Calculated properties

F on O's site next to Y on Zr's site in monoclinic ZrO2 [P21/c] (charge +1, spin 1/2, on the O site with 3 Zr at a mean 2.09 Å, about C1 symmetry, nucleus: O with 2 Zr at 2.16 to 2.18 Å and 1 Y at 2.40 Å, with the most spin) was studied in HSE, where its smallest-magnitude principal value of the ¹⁷O hyperfine tensor equals 74.9 MHz, its ¹⁷O A-tensor eigenvalue of intermediate magnitude equals 75.3 MHz, its principal component of A(¹⁷O) with the largest absolute value equals -282 MHz and its core-polarisation term of the isotropic ¹⁷O HFCC equals 101 MHz.